First-principles data

[DFT (r2SCAN)] Cl diffusion along the Σ5 (001) twist grain boundary in fcc Rh (remark: this method missed its lab check): activation energy for diffusion along [310] (including any defect formation energy) = 1.81 eV, activation energy for diffusion along [-130] (including any defect formation energy) = 1.83 eV
[TASK on r2SCAN geometries] silicon-doped cubic SrTiO3 (space group Pm-3m), 6.25% Ti-site substitution, 1.0×10²¹ cm⁻³, neutral dopants arranged periodically, fixed undoped r2SCAN cell, without spin-orbit interaction (remark: not checked against measurements): shift of the lowest VBM sublevel (doped − undoped) = -0.042 eV, VBM spectral weight (lowest split component) = 17 %, Ev(doped) − Ev(undoped) for the second-lowest sublevel of the split edge = 0.079 eV, second-lowest-sublevel spectral weight of the split valence band edge Ev = 81 %
[PBEsol on HSE06+D3(BJ) geometries] single-layer MoS2 with an amorphous SiO2 overlayer, O vacancy (charge 0; 1.8 Å into the amorphous SiO2 from the interface; nearest its centre are Si at 1.3 Å, Si at 1.6 Å and O at 2.2 Å) in a stack (remark: atoms' shifts narrowly missed their lab check; one small model of the interface): initial-state shift in the 2p binding energy of one sulfur atom caused by the defect centered 3.8 Å away = 0.04 eV, initial-state shift in the 2p binding energy of one sulfur atom caused by the defect centered 4.2 Å away = 0.01 eV, initial-state shift in the 2p binding energy of one silicon atom caused by the defect centered 4.2 Å away = -0.01 eV
[optB88-vdW//rev-vdW-DF2] surface reaction Si(CH3)(CHCH2)* → SiCHCH2* + CH3* on η2 CuAl(001) (Al/Cu termination, b < c < a setting) (remark: not checked against measurements): reaction energy E_rxn, non-interacting separate adsorbates = 0.27 eV
[PBEsol on rescaled r2SCAN geometries] CoSi2 (cobalt disilicide) [Fm-3m], freestanding 1.24-nm-thick (100)-oriented thin film, 9 atomic layers thick, Si-terminated top and bottom, top side covered with 7.1 ordered O adatoms per nm²: DOS(EF) normalised by the number of atoms in the conductor = 0.469 states/(eV atom)
[DFT-PBEsol] Ni3Al (trinickel aluminide) [Pm-3m], L1₂, (111) plane, [-1-12] shear direction, other stresses zero (remark: past the first instability in PBEsol): strain energy at 17.5% shear strain = 81.9 meV per atom, strain energy at 21% shear strain = 118.0 meV per atom, strain energy at 24.5% shear strain = 158.6 meV per atom, strain energy at 28% shear strain = 201.9 meV per atom, strain energy at 31.5% shear strain = 245.9 meV per atom, strain energy at 35% shear strain = 288.2 meV per atom
[ωB97M-V//ωB97X-D3(BJ)] vapor-phase conversion of ReF6 and Al(C2H5)3 into Re(C2H5)F5 and Al(C2H5)2F by exchange of ligands (remark: not checked against measurements; strong spin-orbit coupling is left out): Δ‡H at 298 K (doublet PES, referenced to separated reactants) = 12.4 kJ/mol
[LC-ωPBE-D3(BJ)/SMD//B3LYP-D4] oxidation of the Si–Ge bond in Si(GeH3)2(OH)-GeH3 (a cluster model of SiGe) by aqueous H2O2 in the presence of HCl, nonconcerted oxidation, 3 additional explicit H₂O, 1 M preformed etchant complex (remark: this method missed its lab check; in ωB97M-V/SMD it lies below a neighboring minimum, so is no barrier from that side): first transition-state free energy with respect to infinitely separated reactants (silicon–oxygen bond formation and hydrogen transfer, 25 °C) = 49.6 kJ/mol
[hybrid DFT (HSE06)] tetragonal strontium titanate, substitutional chromium on the titanium site (CrTi), spin state with total moment 0 μB for defect charge +2 and 1 μB for defect charge +1 (remark: the same atoms are lower as another defect; depends on the cell's size; may include a distortion of the host itself; such values missed their lab check): lattice relaxation energy in charge state +2, starting from the relaxed structure of charge state +1 = 0.96 eV, mean number of phonons emitted (Huang–Rhys factor) on relaxing in charge state +2 from the charge +1 geometry = 21, effective vibrational quantum ħΩ at charge +2 along the generalized coordinate Q between charge states +2 and +1 = 36 meV, lattice relaxation energy in charge state +1, starting from the relaxed structure of charge state +2 = 1.00 eV, mean number of phonons emitted (Huang–Rhys factor) on relaxing in charge state +1 from the charge +2 geometry = 24, effective vibrational quantum ħΩ at charge +1 along the generalized coordinate Q between charge states +2 and +1 = 33 meV
[hybrid DFT (HSE06)] hexagonal lanthanum oxide [P-3m1], substitutional silicon on the lanthanum site complexed with substitutional zirconium on the lanthanum site (SiLa–ZrLa), charge +1, spin 1/2, about Cs symmetry, nucleus: Zr with 5 O at 2.04 to 2.45 Å and 1 Si at 3.09 Å, part of the defect and with the most spin (remark: hardly checked against measurements for such a metal; this charge is never the stable one; much of the isotropic part may be the PAW potential's error; the isotropic part is numerically unsure by about 3 MHz; the orbital term is left out, and may be large; the isotropic part lacks core polarization): smallest-magnitude principal value of the ⁹¹Zr hyperfine tensor = -218 MHz, ⁹¹Zr hyperfine interaction tensor eigenvalue of second-largest magnitude = -221 MHz, A(⁹¹Zr) principal value (largest in magnitude) = -231 MHz
[ωB97X-D3(BJ)] vapor-phase conversion of ZrH2F2 and AlH3 into ZrH3F and AlH2F by exchange of ligands: distance between the newly bonded Zr and H atoms in the first product = 1.85 angstrom, Zr-H Mayer BO (bond formed, product 1) = 0.96, net atomic charge of Zr in the first product by Hirshfeld partitioning = 0.79 e, newly formed Al–F bond distance in product 2 = 1.66 angstrom, Mayer bond order of the second product's new aluminum–fluorine bond = 1.08, q_Hirshfeld(Al) in product 2 = 0.61 e
[r2SCAN+rVV10] germanium and cerium co-doped Hf0.5Zr0.5O2, antipolar orthorhombic phase (Pbca), at 6.25% and 6.25% of cation sites, respectively, no applied stress, one SQS realization with cell contents Hf14Zr14Ge2Ce2O64: effective coordination number of Ce = 6.6, mean bond distance of Ce to its bonded neighbours = 2.262 angstrom, effective coordination number of O = 3.3, mean bond distance of O to its bonded neighbours = 2.128 angstrom
[HSE06 on r2SCAN geometries] amorphous oxide of In and Ga in the atomic ratio 1:2, O atom (bonded to 2 In and 1 Ga; 3.46 Å from the defect) at an O vacancy holding one H (charge -1; as H on metal; the missing O was bonded to 1 In and 2 Ga; nearest metals Ga at 1.7 Å, Ga at 1.9 Å, In at 2.2 Å, In at 3.2 Å and Ga at 3.5 Å) (remark: such values missed their lab check; a learned potential made the glass; the structure isn't a minimum in HSE06; metals trap two of the electrons, and in HSE06 such forms are almost never as stable as charge +1): ¹⁷O quadrupole coupling C_Q (eQV_zz/h) = 5.45 MHz
[r2SCAN molecular dynamics] β-Si3N4(0001) with 6.0 NH2 and 6.0 NH per nm², one impact of a neutral 50 eV Ar atom, incident along the normal, aimed at a point 0.1 Å from the highest Si atom, on a line that passes 0.52 Å from H 0.9 Å above the top and 0.98 Å from N at the top, slab at 0 K (remark: not checked against measurements; one trajectory, not a mean): KE of reflected Ar = 3.25 eV, E_f/Ei of the scattered Ar = 6.5 %, exit angle of the scattered Ar from the surface normal = 15 deg, Ar scattering angle on reflection (0 = undeflected) = 165 deg
[rev-vdW-DF2] the reaction CHNH2* → NH2* + CH* on Al/Cu-terminated θ-CuAl2(101) (remark: not checked against measurements): reaction energy E_rxn, non-interacting separate adsorbates = -0.64 eV
[r2SCAN+rVV10] freestanding ZrO2 membrane with (011) faces and 8 cation layers, derived from the polar oIII polymorph (Pca2_1), c as the polar axis, 3 O removed from each side per 38 Å² cell, 2 F added for every O removed (remark: not checked against measurements): bulk-normalized polar displacement at the slab center (component along the bulk polarization) = 59 %, polar shift of the cation sublattice against the anion sublattice at the slab center, toward the positive face = 0.089 angstrom
[optB86b-vdW on r2SCAN geometries] Al3Ni2 [P-3m1], iron diffusing by the vacancy mechanism, on the Ni sublattice, in a pair with one Ni vacancy: local magnetic moment on Fe in the transition state = 0 μB
[r2SCAN on HSE06 geometries] GaN (gallium nitride), substitutional zinc on the gallium site complexed with a vacant nitrogen site (ZnGa–VN), charge +1, spin 1/2, about Cs symmetry, nucleus: Zn with 3 N at 1.95 to 1.96 Å, part of the defect, 3.5 Å from the atom with the most spin (remark: this charge is never the stable one): zinc-67 nuclear quadrupole coupling constant (NQCC) = 65.6 MHz, Voronoi atomic spin population ρ = 0.081 electrons
[rev-vdW-DF2] α-cristobalite SiO2(101) with 4.9 single silanols per nm², band of the bend of HfH bonded to two Cl and two O (mixed with the motion of the slab's own bonds; Si-O stretch of OH bonded to Hf and Si; one mode per cell) at the reacting site after the step O-HfCl3* + H2 → O-HfHCl2* + HCl (earlier: HfCl4 binds at O-H and loses Cl as HCl), 1.6 nm² cell (remark: such values missed their lab check in r2SCAN+rVV10; the product may have lower forms; less sure, as it couples to atoms that were held): harmonic vibrational wavenumber ν̃ = 727 cm⁻¹
[rev-vdW-DF2] CH3OH(ads) → CH3(ads) + OH(ads) on Ir(211) at an acac precoverage of 1.6 nm⁻², 1.82 nm² cell, acac: acetylacetonate (remark: not checked against measurements; the layer has a lower arrangement that the search missed; the search may have missed a lower arrangement of the layer): reaction energy E_rxn, non-interacting separate adsorbates = -0.79 eV
[RPBE on r2SCAN geometries] PtAl2 (platinum dialuminide) [Fm-3m], rhodium diffusing by the vacancy mechanism, on the Al sublattice, in a pair with one Al vacancy (remark: not checked against measurements): Eb(solute–vacancy), with Eb > 0 for attraction = 0.96 eV
[HSE06 band edges on the r2SCAN+rVV10 line-up] short-circuited RuO2(100)/Hf0.5Zr0.5O2(001)/RuO2(100) capacitor with a polar Pca2_1 film and O-terminated electrodes, 8 cation planes thick, ordered alloy, rutile RuO2 strained to fit the film, abrupt single-domain model, polarization counted from cubic fluorite, with 1/2 H added for each outermost cation at its top interface, polarized toward the top interface (remark: this method missed its lab check; an electrode reconstructed; sensitive to spin): n-type Schottky barrier with polarisation pointing away from the interface = 4.03 eV, n-type SBH (polarization into the interface) = 2.66 eV, hole barrier Φh at the interface with negative bound polarization charge = 1.72 eV, hole barrier height for polarization directed toward the interface = 3.09 eV
[BEEF-vdW on rev-vdW-DF2 geometries] clean AlN(10-10) surface, ordered monolayer of the thiol C10H5F17S (R-SH → RS* + H*, R = 1H,1H,2H,2H-perfluorodecyl, H* on a surface anion) (remark: this kind of calculation missed its lab check; at one density or more, a packing with broken molecules is lower, so the layer may not last): most favourable monolayer density in terms of energy per molecule (of 2.16, 2.59 and 3.24) = 3.24 molecules/nm²
[PBEsol on r2SCAN geometries] ZrB2 (zirconium diboride) [P6/mmm], hafnium diffusing by the vacancy mechanism, on the Zr sublattice, in a pair with one Zr vacancy (remark: not checked against measurements; may not be converged with the cell's size): Eb(solute–vacancy), with Eb > 0 for attraction = 0.03 eV
[hybrid DFT (HSE06)] rock-salt lead sulfide, sodium interstitial (Na(i)): shortest Na–S bond length, q = +1 = 2.71 angstrom
[harmonic transition-state theory on r2SCAN+rVV10//rev-vdW-DF2] Pt(PF3)* → Pt* + PF3* on the Si-terminated PtSi(011) surface (b < a < c setting) with 10.1 Si nm⁻² preadsorbed, supercell area of 1.58 nm² (remark: the same calculation in rev-vdW-DF2 missed its lab check on clean surfaces' barriers; the surface itself rearranges; the saddle has no imaginary mode on a rigid slab): base-10 logarithm of the per-site reverse rate constant in s⁻¹ at 300 °C and unit coverages = 4.7
[DFT (r2SCAN)] Al3InP4 [P-43m], substitutional gold on the aluminum site (AuAl), ordered phase of the alloy: shortest Au–P bond length, q = +2 = 2.41 angstrom, off-center distance of the Au dopant, charge state +2 = 0.06 angstrom, shortest Au–P bond length, q = +1 = 2.42 angstrom, off-center distance of the Au dopant, charge state +1 = 0.07 angstrom, shortest Au–P bond length, q = -1 = 2.45 angstrom, off-center distance of the Au dopant, charge state -1 = 0.00 angstrom
[r2SCAN+rVV10//rev-vdW-DF2] reaction NiCp(NO)(g) + SiCl4(g) + 5 H2(g) → NiSi(s) + CpH(g) + 4 HCl(g) + NH3(g) + H2O(g) (remark: this method missed its lab check, putting depositions too far uphill): electronic energy of reaction = -1.45 eV, free energy of reaction, ΔGr, at 200 °C and a partial pressure of 1 bar for each gas = -1.36 eV, free energy of reaction, ΔGr, at 300 °C and a partial pressure of 1 bar for each gas = -1.45 eV, free energy of reaction, ΔGr, at 400 °C and a partial pressure of 1 bar for each gas = -1.53 eV
[r2SCAN on r2SCAN+rVV10 geometries] free-standing β-Ga2O3 (100) slab (C2/m phase) with 6 cation layers, indexed on a 12.2 × 3.0 × 5.8 Å cell, 2×1 cell, bare, doped with 1 Mg for Ga and 1 interstitial H per 35 Å² cell, dopants in the outermost cation layer (remark: not checked against measurements): solution energy (taking up rock-salt MgO and H2O and giving off β-Ga2O3) = -0.499 eV per Mg, dopant-induced shift in the vacuum-level step ΔE_vac (dopant side minus far side) = -1.10 eV
[DD-RSH-CAM] BiSbTe3 [P2/m], platinum interstitial (Pt(i)), ordered phase of the alloy (remark: a lower state may be missing; a further charge may be stable; this method missed its lab check): sole stable charge state = 0.00 e
[DFT (r2SCAN)] monoclinic hafnium oxide, substitutional titanium on the hafnium site complexed with a hydrogen interstitial (Ti(Hf)–H(i)), N↑ − N↓ equivalent to 1 μB at q = 0 and 0 μB at q = -1, higher-lying local minimum at q = 0 (remark: one charge is never the lowest (negative U); one vibration describes it poorly; such values missed their lab check): mean number of phonons emitted (Huang–Rhys factor) on relaxing in charge state 0 from the charge -1 geometry = 31, effective vibrational quantum ħΩ at charge 0 along the generalized coordinate Q between charge states 0 and -1 = 86 meV, effective vibrational quantum ħΩ at charge -1 along the generalized coordinate Q between charge states 0 and -1 = 67 meV
[hybrid DFT (HSE06)] N on Si's site with added H near the interface of pseudomorphic Si0.75Ge0.25 on Si(001), within Si0.75Ge0.25, 0.3 Å from interface no. 1 (remark: one site in one model; the passivant doesn't stay bonded at the defect; not checked against measurements): binding energy Eb referenced to an isolated H atom, positive for a bound state, with the defect charge unchanged at 0 = 2.60 eV, H BE w.r.t. isolated atom (Fermi level at Si0.75Ge0.25 VB maximum, positive = bound) = 2.57 eV, hydrogen binding energy referenced to the isolated atom (Fermi energy at the center of the Si0.75Ge0.25 bandgap, positive if favorable) = 2.60 eV, binding energy relative to an isolated H atom with the Fermi level at the conduction band minimum of Si0.75Ge0.25 (positive = bound) = 2.27 eV